Calculated properties

According to r2SCAN on r2SCAN+rVV10 geometries, a surface N atom (bonded to 4 Ga; 2.6 Å below the surface's top heavy atom; one of 5 alike) of F-covered GaN(0001) (3 F per 4 topmost Ga) (remark: the slab has an unscreened polarization field) has a ground-state partial charge on N from Bader analysis of -1.60 e and a QTAIM charge of N in the presence of the core hole, including the hole's charge of -1.34 e. According to r2SCAN on r2SCAN+rVV10 geometries, a surface N atom (bonded to 2 H and Si, and to Hf of the adsorbate; donating an H bond to N; 0.1 Å above the adsorbate-free surface's top heavy atom; one of 2 alike) beside the adsorbed product of the step N-H* + N-Hf(NH2)3* → (N)2Hf(NH2)2* + NH3 (earlier: HfCl4 binds at N-H and loses Cl as HCl, then NH3 replaces the grafted group's Cl with NH2, releasing HCl (three times)) on (0001) surface of β-Si$_{3}$N$_{4}$ with NH$_{2}$ and NH coverages of 6.0 and 6.0 nm⁻² (coverage 0.67 per nm²) (remark: the product may have lower forms) has a ground-state partial charge on N from Bader analysis of -1.61 e, a QTAIM charge of N in the presence of the core hole, including the hole's charge of -1.42 e and a difference between the highest and lowest initial-state N 1s shifts of like atoms of 0.26 eV. At the r2SCAN level, O-site N complexed with a Cu interstitial (N$_\text{O}$–Cu$_\text{i}$) in α-quartz silica (charge 0, atom: N with 2 Si at 1.66 Å and 1 Cu at 1.84 Å, part of the defect) shows a ground-state q$_{Bader}$(N) of -2.12 e. According to r2SCAN on r2SCAN+rVV10 geometries, an N atom (in C6H18HfN3; bonded to 2 C and Hf; one of 3 alike) of the adsorbed product of the step N-H* + Hf(NMe2)4 → N-Hf(NMe2)3* + HNMe2 on (NH$_{2}$ + H)/AlN(10$\bar{1}$0) (one Al-NH$_{2}$ bond per top Al, one N-H bond per top N) (coverage 1.08 per nm²) (remark: the product may have lower forms) has a ground-state partial charge on N from Bader analysis of -1.31 e, a QTAIM charge of N in the presence of the core hole, including the hole's charge of -1.20 e, a screening electrons gained by the adsorbate with the core hole (Bader count, which overstates charge transfer) of 0.15 and a difference between the highest and lowest initial-state N 1s shifts of like atoms of 0.33 eV. According to r2SCAN on r2SCAN+rVV10 geometries, an N atom (bonded to N and 2 Ti of the surface) of reacted NF3 (split into N (on N and Ti) and 3 × F (on Ti)) on clean TiN(100) slab (coverage 0.86 per nm²) (remark: other products may be lower) has a ground-state partial charge on N from Bader analysis of -0.73 e, a QTAIM charge of N in the presence of the core hole, including the hole's charge of -0.80 e and a screening electrons gained by the adsorbate with the core hole (Bader count, which overstates charge transfer) of 1.08. According to r2SCAN on r2SCAN+rVV10 geometries, an N atom (in N2; bonded to N) of reacted N2O (split into N2 (on Ru) and O (on Ru)) on Ru(0001)-(2×2) with 0.25 ML of O in hcp sites (coverage 0.99 per nm²) (remark: other products may be lower) has a ground-state partial charge on N from Bader analysis of 0.33 e, a QTAIM charge of N in the presence of the core hole, including the hole's charge of -0.60 e and a screening electrons gained by the adsorbate with the core hole (Bader count, which overstates charge transfer) of 0.99. At the r2SCAN on r2SCAN+rVV10 geometries level, an N atom (in C6H18N3Sn; bonded to 2 C and Sn) of reacted Sn(NMe2)4 (split into C6H18N3Sn (on Rh) and C2H6N (on Rh)) on adsorbate-free Rh (111) facet (coverage 1.01 per nm²) (remark: other products may be lower) shows a ground-state partial charge on N from Bader analysis of -1.27 e. At the r2SCAN on r2SCAN+rVV10 geometries level, an N atom (in C9H24HfN3; bonded to 2 C and Hf; one of 3 alike) of the adsorbed product of the step O-H* + Hf(NEtMe)4 → O-Hf(NEtMe)3* + HNEtMe on Si(100)-(2×1) slab with one OH at the same end of every dimer in a row and one H at the opposite end (coverage 0.85 per nm²) (remark: the product may have lower forms) shows a ground-state partial charge on N from Bader analysis of -1.32 e, a QTAIM charge of N in the presence of the core hole, including the hole's charge of -1.21 e, a screening electrons gained by the adsorbate with the core hole (Bader count, which overstates charge transfer) of 0.13 and a difference between the highest and lowest initial-state N 1s shifts of like atoms of 0.22 eV. At the r2SCAN on r2SCAN+rVV10 geometries level, an N atom (bonded to 2 C and Si; one of 2 alike) of intact adsorbed SiMe2(NMe2)2 on Ir(111)-(2×2) with 0.25 ML of O in fcc sites (coverage 0.98 per nm²) shows a ground-state partial charge on N from Bader analysis of -1.54 e, a QTAIM charge of N in the presence of the core hole, including the hole's charge of -1.35 e and a screening electrons gained by the adsorbate with the core hole (Bader count, which overstates charge transfer) of 0.53. According to r2SCAN, an N atom (bonded to 2 Ta at 1.98 to 2.04 Å and 1 Hf at 2.08 Å; 1.2 Å from the defect's centre; 1.5 Å into the amorphous HfO2 from the electrode's outer plane) at an O vacancy (2.0 Å into the amorphous HfO2 from the electrode's outer plane) in a stack of amorphous HfO2 between TaN(001) electrodes with 4.8 more O per nm² (remark: one small model of the interface; the stack has a lower, rebuilt form; includes a wider rearrangement of the stack; atoms move off their sites; a lower structure may be missing) has a Bader partial charge q of nitrogen (ground state) of -1.56 e and an electron gain on the core-hole atom in bands within about 1 eV of the Fermi level of -0.01. At the r2SCAN level, O-site F complexed with a missing Si atom (F$_\text{O}$–v$_\text{Si}$) in sinoite (disilicon dinitride oxide) (charge -3, atom: N with 2 Si at 1.61 Å, 1.9 Å from the defect) shows a ground-state q$_{Bader}$(N) of -2.21 e and a change in N Bader charge relative to the perfect crystal of 0.10 e. According to r2SCAN on r2SCAN+rVV10 geometries, an N atom (in C6H18HfN3; bonded to 2 C and Hf, and to Ga of the surface) of the adsorbed product of the step O-H* + Hf(NMe2)4 → O-Hf(NMe2)3* + HNMe2 on a-InGaZnO$_{4}$ (6.9 OH/nm²) (coverage 0.86 per nm²) (remark: one small patch, and a learned potential made the glass; the surface is metastable, as it has a lower form; the product may have lower forms) has a ground-state partial charge on N from Bader analysis of -1.28 e, a QTAIM charge of N in the presence of the core hole, including the hole's charge of -1.21 e and a screening electrons gained by the adsorbate with the core hole (Bader count, which overstates charge transfer) of 0.26. At the r2SCAN on r2SCAN+rVV10 geometries level, an N atom (in C6H18HfN3; bonded to 2 C and Hf; one of 2 alike) of reacted Hf(NMe2)4 (split into C6H18HfN3 (on Mo and O) and C2H6N (on Mo)) on Mo(110) slab with a p(2×1) array of O adatoms in threefold-coordinated hollows (½ monolayer) (coverage 0.89 per nm²) (remark: other products may be lower; the hole is probably overscreened in this small cell) shows a QTAIM charge of N in the presence of the core hole, including the hole's charge of -1.19 e and a screening electrons gained by the adsorbate with the core hole (Bader count, which overstates charge transfer) of 0.50. According to r2SCAN on r2SCAN+rVV10 geometries, an N atom (bonded to 2 C and Sn) of intact adsorbed Sn(NMe2)4 on bare CoSi2(111), ending in a Si-Co-Si trilayer (coverage 0.91 per nm²) (remark: partly dissociated, with a bond stretched by over 18%; at best metastable, as a reacted form is lower; the hole is probably overscreened in this small cell; a charge-transfer final state, so the main line may lie higher) has a QTAIM charge of N in the presence of the core hole, including the hole's charge of -1.17 e and a screening electrons gained by the adsorbate with the core hole (Bader count, which overstates charge transfer) of 0.65. According to r2SCAN on r2SCAN+rVV10 geometries, an N atom (in H7NSi3; bonded to 3 Si, and to Al of the surface) of reacted trisilylamine (split into H7NSi3 (on Al and Ni) and 2 × H (on Ni)) on clean NiAl(110) slab (coverage 1.08 per nm²) (remark: other products may be lower) has a ground-state partial charge on N from Bader analysis of -2.38 e, a QTAIM charge of N in the presence of the core hole, including the hole's charge of -1.82 e and a screening electrons gained by the adsorbate with the core hole (Bader count, which overstates charge transfer) of 0.82. According to r2SCAN on r2SCAN+rVV10 geometries, an N atom (in C6H18HfN3; bonded to 2 C and Hf, and to Hf of the surface) of the adsorbed product of the step O-H* + Hf(NMe2)4 → O-Hf(NMe2)3* + HNMe2 on hydroxylated monoclinic HfO2(001), with 7.6 bridging OH per nm² (coverage 0.95 per nm²) (remark: the product may have lower forms) has a ground-state partial charge on N from Bader analysis of -1.29 e, a QTAIM charge of N in the presence of the core hole, including the hole's charge of -1.21 e and a screening electrons gained by the adsorbate with the core hole (Bader count, which overstates charge transfer) of 0.20. According to r2SCAN on r2SCAN+rVV10 geometries, an N atom (bonded to 2 C and Zr) of intact adsorbed ZrCp(NMe2)3 on bare alpha-Al$_{2}$O$_{3}$ (0001) (coverage 0.73 per nm²) (remark: partly dissociated, with a bond stretched by over 18%; at best metastable, as a reacted form is lower) has a ground-state partial charge on N from Bader analysis of -1.24 e, a QTAIM charge of N in the presence of the core hole, including the hole's charge of -1.19 e and a screening electrons gained by the adsorbate with the core hole (Bader count, which overstates charge transfer) of 0.18.